Calculated properties

Task: estimate the SCAN result for SnAl3Ru4 in Im-3m.
Answer: density of states within about 0.4 eV of the Fermi level 0.659 states/eV per atom

Task: estimate the LAK result for Hf2Zr2Co4ZnCd in C2 (remark: doubtful: it includes the strain energy of another functional's geometry).
Answer: formation energy 0.0 eV per atom

Q: What does PET-OMat-S (machine-learned potential) give for SnMnZn in P4/nmm (remark: not the ground state)?
A: The volume is 18 Å³ per atom.

Task: estimate the PET-OMAD-S (machine-learned potential) result for SnMgN2 in I-42d (remark: without LO-TO splitting).
Answer: highest zone-center phonon 631 cm⁻¹

Q: What does vdW-DF give for AuNCO in R-3 (4 GPa)?
A: The calculated smallest direct gap is 1.969 eV.

Task: estimate the rVV10 result for SbBr3 in P-1 (2 GPa).
Answer: longest distance from Br to its first shell of neighbours 2.848 Å and change in volume -9.427 %

Task: estimate the PBEsol result for GaSbAs2 in R-3m.
Answer: bulk modulus 78 GPa

Q: What does HISS+SOC give for GeSn2Te2Se in C2?
A: The calculated smallest direct gap is 0.421 eV.

Task: estimate the PBEsol result for RhLuF6 in R-3 (remark: doubtful: two programs disagree under PBEsol).
Answer: lowest optical phonon at the zone centre (negative if imaginary) 97.15 cm⁻¹ and birefringence (extraordinary less ordinary index) 0.038

Task: estimate the SevenNet-0 (machine-learned potential) result for Rh2Re in Cmcm (remark: without LO-TO splitting).
Answer: highest zone-center phonon 192 cm⁻¹

Task: estimate the PET-OMAD-S (machine-learned potential) result for LaCu2Au in P4/mmm (remark: doubtful: it relaxed to a cell whose proportions differ from the given one's by over 8%).
Answer: formation energy 0.0 eV per atom

Q: What does HSE06 give for CuSrCl4 in I4/mcm (remark: not the ground state)?
A: The calculated band gap is 2.4 eV.

Task: estimate the PBEsol result for RbCsTe in P4/nmm (-3% biaxial strain parallel to (001)) (remark: without LO-TO splitting).
Answer: highest zone-center phonon 88 cm⁻¹

Q: What does PBEsol give for HfZnAg2Te4 in I-42m?
A: The elastic Debye temperature is 125.7 K.

Q: What does LDA give for Sn2AlPtBa in Imm2?
A: The density of states within about 0.2 eV of the Fermi level is 0.339 states/eV per atom.

Task: estimate the TM result for zinc-blende Sn0.5Ge0.5 (2 GPa).
Answer: density of states within about 0.2 eV of the Fermi level 0.015 states/eV per atom

Task: estimate the optPBE-vdW result for MgHfPtZn in F-43m (at 5 GPa).
Answer: lowest optical phonon at the zone centre (negative if imaginary) 104.5 cm⁻¹

Q: What does r2SCAN give for Ta2Ca3O8 in R-3m?
A: The volume is 14 Å³ per atom.

Q: What does PBEsol give for NiTiLaAs2 in I-4m2?
A: The elastic constant C33 is 118.4 GPa, the elastic constant C44 is 42.48 GPa, the Drude plasma energy (mean over directions) is 2.541 eV, the Drude plasma energy (in the basal plane) is 2.625 eV, the Drude plasma energy (along c) is 2.363 eV and the resistivity times mean free path, ρλ (mean over directions) is 17.17 10⁻¹⁶ Ω m².

Q: What does rVV10 give for tetradymite Bi2Te2S ([1-100], [0001] shear strain component = +2.25%)?
A: The energy relative to the unstrained cell is 0.962 meV/atom and the shear stress is 0.397 GPa.

Q: What does r2SCAN give for In2CuCa in Cmcm (2 GPa) (remark: without LO-TO splitting)?
A: The highest zone-center phonon is 197 cm⁻¹.

Task: estimate the HSE06 result for Ni3PdCr2P3 in Amm2.
Answer: density of states within about 0.4 eV of the Fermi level 0.245 states/eV per atom, spin polarisation near the Fermi level -32.12 %, largest spin moment on one atom 3.202 μB and energy of mixing from PdNiP and CrNiP in the P-62m structure 18.70 meV/atom

Task: estimate the PET-OMat-S (machine-learned potential) result for C49 TiSi2 in Cmcm (+4.5% uniaxial strain along [001]).
Answer: energy relative to the unstrained cell 18.84 meV/atom and uniaxial stress, positive in tension 9.384 GPa

Q: What does HSE06 give for Na3TeF in Pm-3m (6 GPa)?
A: The calculated band gap is 3.9 eV.